Simulation summary

Q: What does PBE0-D3(BJ) on r²SCAN+rVV10 geometries give for the reaction Si-H + HF → Si-F + H2 of one molecule with one Si-H bond in amorphous Si44N62H26 (a model of SiN:H at 20 at.% H concentration) (for a single 1.47 Å bond judged typical, the attacked silicon binding hydrogen at 1.47 Å and three nitrogen atoms at 1.72, 1.75 and 1.85 Å, the leaving hydrogen binding 1 Si) (remark: the glass is a bond-switching model)?
A: The computed Γ-point band gap of the cell before the molecule is introduced is 5.73 eV, the computed zone-center band gap of the supercell with the intact molecule next to the reaction site is 5.78 eV, the computed supercell bandgap at the Γ point in the transition state is 5.65 eV and the computed Γ-point electronic gap of the cell in the reaction's final state is 5.73 eV.

Task: estimate the PBEsol ΔSCF on r²SCAN+rVV10 geometries result for a surface Ni atom (bonded to H and 4 Si, and to Al of the adsorbate; 0.2 Å above the adsorbate-free surface's top heavy atom) beside reacted AlMe3 (split into C2H6Al (on Ni and Si) and CH3 (on Si)) on clean NiSi(010) slab (Miller indices referred to the Pnma cell with b shortest) (at a coverage of 0.89/nm²) (remark: its lab check passed, but had no case like this; the thin slab distorts; the surface is metastable, as it has a lower form; other products may be lower).
Answer: XPS chemical shift of Ni 2p3/2 from the substrate component -0.39 eV

Q: What does HISS give for defect complex of an oxygen vacancy and an added hydrogen atom near the a-Al2O3/a-InGaZnO4 heterointerface (a-Al2O3 side of interface 2, d = 2.0 Å) (remark: one site in one model; not checked against measurements)?
A: The hydrogen binding energy (positive when bound, relative to the free atom) for a charge-conserving reaction at q = +1 is 4.28 eV.

Q: What does r²SCAN+rVV10 give for polar orthorhombic (Pca21) Hf0.5Zr0.5O2 ((111) film at -3% biaxial strain, one quasi-random Hf16Zr16O64 cell, lowest unconstrained path found for polarization reversal in 32 formula units) (remark: not checked against measurements; the path passes a structure below both polar states)?
A: The switching barrier Eb is 20.1 meV per formula unit.